formula, system, functional, remark, binding energy (positive if bound) relative to 2 separate atoms of interstitial F 4.7 Å into the amorphous Si3N4 (Fermi level at the VBM of GaN) [eV], binding energy (positive if bound) relative to 2 separate atoms of interstitial F 4.7 Å into the amorphous Si3N4 (Fermi level at mid-gap of GaN) [eV], binding energy (positive if bound) relative to 2 separate atoms of interstitial F 4.7 Å into the amorphous Si3N4 (Fermi level at the CBM of GaN) [eV]
V_N–2F complex near the interface of Si3N4 on the polar GaN faces, "a-Si3N4/GaN(0001) Ga-face, interface 1, 1.2 Å into the a-Si3N4", HSE06, one site in one model; not checked against measurements, 6.17, 4.68, 0.65